Relaxed structures from a DFT study of CCHC adsorbed on Ir(211) precovered with 5.5 O per nm²

They can include metastable forms and reference structures, such as a clean host or a free molecule. Learned potentials proposed many of the starting structures, and made any amorphous part.

A slab (C3HIr72O6), relaxed in rev-vdW-DF2 with the first 36 atoms held:
82
Lattice="10.5678 0 0 -2.1136 10.3543 0 0 0 25" pbc="T T F"
Ir 9.511 0.863 6
Ir 7.397 2.589 6
Ir 5.284 4.314 6
Ir 3.17 6.04 6
Ir 1.057 7.766 6
Ir -1.057 9.492 6
Ir 3.523 0 6.788
Ir 1.409 1.726 6.788
Ir -0.705 3.451 6.788
Ir 7.75 5.177 6.788
Ir 5.636 6.903 6.788
Ir 3.523 8.629 6.788
Ir 5.988 0.863 7.575
Ir 3.875 2.589 7.575
Ir 1.761 4.314 7.575
Ir -0.352 6.04 7.575
Ir 8.102 7.766 7.575
Ir 5.988 9.492 7.575
Ir 0 0 8.363
Ir 8.454 1.726 8.363
Ir 6.341 3.451 8.363
Ir 4.227 5.177 8.363
Ir 2.114 6.903 8.363
Ir 0 8.629 8.363
Ir 2.466 0.863 9.151
Ir 0.352 2.589 9.151
Ir 8.806 4.314 9.151
Ir 6.693 6.04 9.151
Ir 4.579 7.766 9.151
Ir 2.466 9.492 9.151
Ir 7.045 0 9.938
Ir 4.932 1.726 9.938
Ir 2.818 3.451 9.938
Ir 0.705 5.177 9.938
Ir -1.409 6.903 9.938
Ir 7.045 8.629 9.938
Ir 9.491 0.85 10.708
Ir 7.39 2.565 10.712
Ir 5.278 4.303 10.692
Ir 3.161 6.039 10.704
Ir 1.045 7.754 10.698
Ir -1.073 9.482 10.698
Ir 9.861 3.442 11.434
Ir 1.391 1.697 11.5
Ir 7.746 5.152 11.49
Ir 5.622 6.899 11.457
Ir 3.498 8.614 11.511
Ir 1.396 10.336 11.482
Ir 6 0.868 12.247
Ir 3.863 2.583 12.266
Ir 1.739 4.319 12.28
Ir -0.367 6.035 12.296
Ir 8.106 7.757 12.282
Ir 6.005 9.513 12.296
Ir 4.188 5.163 13.082
Ir 2.079 6.917 13.068
Ir -0.025 8.62 13.075
Ir -2.093 10.344 13.079
Ir 8.421 1.724 13.171
Ir 6.31 3.452 13.163
Ir 0.342 2.547 13.809
Ir 8.828 4.294 13.806
Ir 6.774 6.024 13.847
Ir 2.426 0.875 13.852
Ir 4.577 7.839 13.906
Ir 2.421 9.431 13.852
Ir 2.817 3.461 14.601
Ir 7.027 8.681 14.602
Ir 4.973 10.271 14.636
Ir 4.858 1.825 14.734
Ir 0.748 5.249 14.68
Ir -1.343 6.894 14.667
C 5.036 3.836 14.796
C 4.911 6.12 14.782
O 9.191 2.603 14.906
O 3.686 0.187 15.317
C 5.486 5.053 15.527
O 6.343 1.1 15.862
O 8.269 8.153 15.903
O 2.066 4.581 15.961
O -0.158 6.299 16.053
H 5.898 5.08 16.541

A slab (C3HIr72O6), relaxed in rev-vdW-DF2 with the first 36 atoms held:
82
Lattice="10.5678 0 0 -2.1136 10.3543 0 0 0 25" pbc="T T F"
Ir 9.511 0.863 6
Ir 7.397 2.589 6
Ir 5.284 4.314 6
Ir 3.17 6.04 6
Ir 1.057 7.766 6
Ir -1.057 9.492 6
Ir 3.523 0 6.788
Ir 1.409 1.726 6.788
Ir -0.705 3.451 6.788
Ir 7.75 5.177 6.788
Ir 5.636 6.903 6.788
Ir 3.523 8.629 6.788
Ir 5.988 0.863 7.575
Ir 3.875 2.589 7.575
Ir 1.761 4.314 7.575
Ir -0.352 6.04 7.575
Ir 8.102 7.766 7.575
Ir 5.988 9.492 7.575
Ir 0 0 8.363
Ir 8.454 1.726 8.363
Ir 6.341 3.451 8.363
Ir 4.227 5.177 8.363
Ir 2.114 6.903 8.363
Ir 0 8.629 8.363
Ir 2.466 0.863 9.151
Ir 0.352 2.589 9.151
Ir 8.806 4.314 9.151
Ir 6.693 6.04 9.151
Ir 4.579 7.766 9.151
Ir 2.466 9.492 9.151
Ir 7.045 0 9.938
Ir 4.932 1.726 9.938
Ir 2.818 3.451 9.938
Ir 0.705 5.177 9.938
Ir -1.409 6.903 9.938
Ir 7.045 8.629 9.938
Ir 9.491 0.855 10.71
Ir 7.387 2.565 10.723
Ir 5.276 4.3 10.683
Ir 3.156 6.048 10.681
Ir 1.041 7.755 10.701
Ir -1.069 9.486 10.695
Ir 9.861 3.441 11.443
Ir 5.639 6.907 11.448
Ir 1.399 1.699 11.5
Ir 7.734 5.141 11.488
Ir 3.499 8.611 11.518
Ir 1.406 10.342 11.48
Ir 6.002 0.865 12.256
Ir 3.866 2.586 12.294
Ir 1.743 4.331 12.28
Ir -0.377 6.044 12.295
Ir 8.111 7.786 12.259
Ir 6.005 9.52 12.293
Ir 4.191 5.184 12.973
Ir 0.01 0.007 13.088
Ir 2.071 6.904 13.075
Ir -0.027 8.633 13.077
Ir 8.413 1.724 13.182
Ir 6.288 3.459 13.315
Ir 2.423 0.856 13.846
Ir 0.396 2.572 13.819
Ir 8.805 4.317 13.822
Ir 6.767 6.045 13.808
Ir 2.419 9.404 13.84
Ir 4.579 7.768 13.909
Ir 7.026 8.67 14.592
Ir 4.963 10.214 14.641
Ir 2.877 3.589 14.652
Ir 0.737 5.235 14.681
C 4.973 5.959 14.743
Ir -1.366 6.919 14.665
Ir 4.84 1.722 14.81
O 9.229 2.622 14.888
C 5.191 3.614 14.977
O 3.643 0.128 15.324
C 4.701 4.806 15.607
O 6.3 0.931 15.938
O 8.259 8.159 15.912
O -0.179 6.303 16.036
O 1.845 4.445 16.064
H 4.4 4.864 16.658

A slab (C3HIr72O6), relaxed in rev-vdW-DF2 with the first 36 atoms held:
82
Lattice="10.5678 0 0 -2.1136 10.3543 0 0 0 25" pbc="T T F"
Ir 9.511 0.863 6
Ir 7.397 2.589 6
Ir 5.284 4.314 6
Ir 3.17 6.04 6
Ir 1.057 7.766 6
Ir -1.057 9.492 6
Ir 3.523 0 6.788
Ir 1.409 1.726 6.788
Ir -0.705 3.451 6.788
Ir 7.75 5.177 6.788
Ir 5.636 6.903 6.788
Ir 3.523 8.629 6.788
Ir 5.988 0.863 7.575
Ir 3.875 2.589 7.575
Ir 1.761 4.314 7.575
Ir -0.352 6.04 7.575
Ir 8.102 7.766 7.575
Ir 5.988 9.492 7.575
Ir 0 0 8.363
Ir 8.454 1.726 8.363
Ir 6.341 3.451 8.363
Ir 4.227 5.177 8.363
Ir 2.114 6.903 8.363
Ir 0 8.629 8.363
Ir 2.466 0.863 9.151
Ir 0.352 2.589 9.151
Ir 8.806 4.314 9.151
Ir 6.693 6.04 9.151
Ir 4.579 7.766 9.151
Ir 2.466 9.492 9.151
Ir 7.045 0 9.938
Ir 4.932 1.726 9.938
Ir 2.818 3.451 9.938
Ir 0.705 5.177 9.938
Ir -1.409 6.903 9.938
Ir 7.045 8.629 9.938
Ir 9.497 0.851 10.708
Ir 7.381 2.574 10.704
Ir 5.273 4.3 10.694
Ir 3.158 6.025 10.708
Ir 1.036 7.747 10.7
Ir -1.069 9.478 10.7
Ir 1.392 1.705 11.471
Ir 9.863 3.419 11.492
Ir 7.733 5.15 11.485
Ir 5.631 6.905 11.456
Ir 3.509 8.606 11.483
Ir 1.384 10.339 11.494
Ir 6.013 0.857 12.283
Ir 3.87 2.581 12.256
Ir 1.748 4.329 12.275
Ir -0.344 6.051 12.299
Ir 8.093 7.761 12.292
Ir 5.993 9.487 12.292
Ir 8.458 1.743 13.101
Ir 4.19 5.161 13.091
Ir 2.092 6.917 13.075
Ir -0.002 8.647 13.103
Ir 8.445 10.341 13.076
Ir 6.341 3.469 13.166
Ir 2.493 0.816 13.843
Ir 8.846 4.295 13.778
Ir 2.447 9.466 13.771
Ir 0.312 2.576 13.851
Ir 6.771 6.035 13.858
Ir 4.552 7.802 13.865
Ir 4.984 1.725 14.641
Ir 2.959 3.366 14.647
Ir 0.667 5.236 14.653
Ir -1.375 6.944 14.671
Ir 7.115 8.719 14.672
Ir 4.936 10.35 14.676
C 4.978 3.842 14.803
C 4.921 6.126 14.806
O 1.561 1.925 15.298
C 5.477 5.041 15.537
O 2.115 4.699 15.803
O 6.131 1.062 16.024
O -0.181 6.274 16.043
O 8.334 8.048 16.01
O 6.223 9.788 16.009
H 5.909 5.052 16.542

A slab (C3HIr72O6), relaxed in rev-vdW-DF2 with the first 36 atoms held:
82
Lattice="10.5678 0 0 -2.1136 10.3543 0 0 0 25" pbc="T T F"
Ir 9.511 0.863 6
Ir 7.397 2.589 6
Ir 5.284 4.314 6
Ir 3.17 6.04 6
Ir 1.057 7.766 6
Ir -1.057 9.492 6
Ir 3.523 0 6.788
Ir 1.409 1.726 6.788
Ir -0.705 3.451 6.788
Ir 7.75 5.177 6.788
Ir 5.636 6.903 6.788
Ir 3.523 8.629 6.788
Ir 5.988 0.863 7.575
Ir 3.875 2.589 7.575
Ir 1.761 4.314 7.575
Ir -0.352 6.04 7.575
Ir 8.102 7.766 7.575
Ir 5.988 9.492 7.575
Ir 0 0 8.363
Ir 8.454 1.726 8.363
Ir 6.341 3.451 8.363
Ir 4.227 5.177 8.363
Ir 2.114 6.903 8.363
Ir 0 8.629 8.363
Ir 2.466 0.863 9.151
Ir 0.352 2.589 9.151
Ir 8.806 4.314 9.151
Ir 6.693 6.04 9.151
Ir 4.579 7.766 9.151
Ir 2.466 9.492 9.151
Ir 7.045 0 9.938
Ir 4.932 1.726 9.938
Ir 2.818 3.451 9.938
Ir 0.705 5.177 9.938
Ir -1.409 6.903 9.938
Ir 7.045 8.629 9.938
Ir 9.491 0.855 10.71
Ir 7.387 2.565 10.723
Ir 5.276 4.3 10.683
Ir 3.156 6.048 10.681
Ir 1.041 7.755 10.7
Ir -1.069 9.486 10.695
Ir 9.861 3.441 11.443
Ir 5.639 6.907 11.448
Ir 1.399 1.699 11.5
Ir 7.734 5.141 11.488
Ir 3.499 8.611 11.518
Ir 1.406 10.342 11.48
Ir 6.002 0.865 12.256
Ir 3.865 2.586 12.294
Ir 1.744 4.331 12.279
Ir -0.377 6.045 12.295
Ir 8.111 7.786 12.259
Ir 6.005 9.52 12.292
Ir 4.191 5.186 12.972
Ir 0.01 0.007 13.089
Ir 2.071 6.904 13.075
Ir -0.027 8.633 13.077
Ir 8.414 1.724 13.181
Ir 6.287 3.459 13.312
Ir 2.423 0.854 13.845
Ir 0.397 2.572 13.819
Ir 8.805 4.317 13.823
Ir 6.769 6.044 13.808
Ir 2.419 9.404 13.839
Ir 4.579 7.768 13.909
Ir 7.025 8.671 14.593
Ir 4.962 10.214 14.64
Ir 2.882 3.592 14.654
Ir 0.738 5.234 14.682
C 4.974 5.959 14.743
Ir -1.365 6.919 14.664
Ir 4.84 1.72 14.809
O 9.231 2.622 14.887
C 5.186 3.614 14.974
O 3.643 0.127 15.324
C 4.7 4.806 15.606
O 6.301 0.931 15.939
O 8.259 8.161 15.911
O -0.18 6.301 16.036
O 1.846 4.444 16.065
H 4.404 4.865 16.659

A slab (C3HIr72O6), relaxed in rev-vdW-DF2 with the first 36 atoms held:
82
Lattice="10.5678 0 0 -2.1136 10.3543 0 0 0 25" pbc="T T F"
Ir 9.511 0.863 6
Ir 7.397 2.589 6
Ir 5.284 4.314 6
Ir 3.17 6.04 6
Ir 1.057 7.766 6
Ir -1.057 9.492 6
Ir 3.523 0 6.788
Ir 1.409 1.726 6.788
Ir -0.705 3.451 6.788
Ir 7.75 5.177 6.788
Ir 5.636 6.903 6.788
Ir 3.523 8.629 6.788
Ir 5.988 0.863 7.575
Ir 3.875 2.589 7.575
Ir 1.761 4.314 7.575
Ir -0.352 6.04 7.575
Ir 8.102 7.766 7.575
Ir 5.988 9.492 7.575
Ir 0 0 8.363
Ir 8.454 1.726 8.363
Ir 6.341 3.451 8.363
Ir 4.227 5.177 8.363
Ir 2.114 6.903 8.363
Ir 0 8.629 8.363
Ir 2.466 0.863 9.151
Ir 0.352 2.589 9.151
Ir 8.806 4.314 9.151
Ir 6.693 6.04 9.151
Ir 4.579 7.766 9.151
Ir 2.466 9.492 9.151
Ir 7.045 0 9.938
Ir 4.932 1.726 9.938
Ir 2.818 3.451 9.938
Ir 0.705 5.177 9.938
Ir -1.409 6.903 9.938
Ir 7.045 8.629 9.938
Ir 9.491 0.851 10.707
Ir 7.391 2.566 10.711
Ir 5.278 4.303 10.692
Ir 3.161 6.039 10.704
Ir 1.046 7.754 10.698
Ir -1.072 9.482 10.698
Ir 9.862 3.443 11.435
Ir 1.391 1.697 11.5
Ir 7.747 5.153 11.49
Ir 5.623 6.899 11.457
Ir 3.499 8.615 11.51
Ir 1.397 10.336 11.482
Ir 6.001 0.869 12.247
Ir 3.865 2.584 12.266
Ir 1.739 4.32 12.28
Ir -0.365 6.037 12.296
Ir 8.107 7.757 12.282
Ir 6.006 9.514 12.296
Ir 4.189 5.163 13.082
Ir 2.081 6.919 13.068
Ir -0.024 8.622 13.076
Ir -2.093 10.345 13.079
Ir 8.423 1.726 13.17
Ir 6.312 3.453 13.162
Ir 0.344 2.548 13.809
Ir 8.83 4.296 13.806
Ir 6.776 6.025 13.848
Ir 2.427 0.876 13.851
Ir 4.578 7.841 13.906
Ir 2.422 9.433 13.852
Ir 2.818 3.463 14.602
Ir 7.029 8.682 14.601
Ir 4.976 10.272 14.637
Ir 4.859 1.827 14.733
Ir 0.751 5.25 14.681
Ir -1.341 6.897 14.667
C 5.032 3.837 14.796
C 4.913 6.121 14.781
O 9.194 2.606 14.906
O 3.689 0.189 15.316
C 5.486 5.052 15.527
O 6.345 1.102 15.861
O 8.27 8.154 15.904
O 2.064 4.579 15.964
O -0.157 6.301 16.052
H 5.896 5.076 16.541

A slab (Ir72O6), relaxed in rev-vdW-DF2 with the first 36 atoms held:
78
Lattice="10.5678 0 0 -2.1136 10.3543 0 0 0 25" pbc="T T F"
Ir 9.511 0.863 6
Ir 7.397 2.589 6
Ir 5.284 4.314 6
Ir 3.17 6.04 6
Ir 1.057 7.766 6
Ir -1.057 9.492 6
Ir 3.523 0 6.788
Ir 1.409 1.726 6.788
Ir -0.705 3.451 6.788
Ir 7.75 5.177 6.788
Ir 5.636 6.903 6.788
Ir 3.523 8.629 6.788
Ir 5.988 0.863 7.575
Ir 3.875 2.589 7.575
Ir 1.761 4.314 7.575
Ir -0.352 6.04 7.575
Ir 8.102 7.766 7.575
Ir 5.988 9.492 7.575
Ir 0 0 8.363
Ir 8.454 1.726 8.363
Ir 6.341 3.451 8.363
Ir 4.227 5.177 8.363
Ir 2.114 6.903 8.363
Ir 0 8.629 8.363
Ir 2.466 0.863 9.151
Ir 0.352 2.589 9.151
Ir 8.806 4.314 9.151
Ir 6.693 6.04 9.151
Ir 4.579 7.766 9.151
Ir 2.466 9.492 9.151
Ir 7.045 0 9.938
Ir 4.932 1.726 9.938
Ir 2.818 3.451 9.938
Ir 0.705 5.177 9.938
Ir -1.409 6.903 9.938
Ir 7.045 8.629 9.938
Ir 9.493 0.842 10.707
Ir 7.383 2.572 10.711
Ir 5.265 4.294 10.707
Ir 3.162 6.016 10.722
Ir 1.037 7.744 10.704
Ir -1.073 9.472 10.71
Ir 1.39 1.711 11.471
Ir 9.861 3.423 11.489
Ir 7.735 5.155 11.462
Ir 5.635 6.896 11.451
Ir 3.505 8.607 11.465
Ir 1.381 10.34 11.488
Ir 6.011 0.869 12.277
Ir 3.884 2.604 12.271
Ir 1.758 4.33 12.289
Ir -0.345 6.05 12.296
Ir 8.103 7.774 12.293
Ir 5.987 9.491 12.289
Ir 8.465 1.738 13.115
Ir 6.335 3.474 13.119
Ir 4.249 5.179 13.138
Ir 2.127 6.913 13.107
Ir 0.002 8.636 13.102
Ir 8.446 10.332 13.08
Ir 2.498 0.861 13.835
Ir 8.806 4.292 13.761
Ir 6.686 6.027 13.764
Ir 4.558 7.74 13.761
Ir 2.453 9.468 13.761
Ir 0.304 2.559 13.855
Ir 4.93 1.732 14.584
Ir 2.942 3.405 14.593
Ir 0.632 5.267 14.63
Ir 4.952 10.326 14.643
Ir 9.147 6.879 14.655
Ir 7.002 8.639 14.663
O 1.542 1.887 15.308
O 2.127 4.68 15.741
O 6.065 1.124 15.938
O 8.237 7.956 15.972
O 6.08 9.633 16.046
O -0.291 6.15 16.07
